Within DD-RSH-CAM, the Nb_Ge defect in α-quartz GeO2 (P3_121, No. 152) is found to have a distance from the Nb atom to its nearest neighbour, O (charge +1) of 1.81 Å, a displacement of the Nb atom from the lattice site (charge +1) of 0.06 Å, a distance from the Nb atom to its nearest neighbour, O (charge 0) of 1.89 Å, a displacement of the Nb atom from the lattice site (charge 0) of 0.05 Å, a distance from the Nb atom to its nearest neighbour, O (charge -1) of 1.86 Å and a displacement of the Nb atom from the lattice site (charge -1) of 0.21 Å.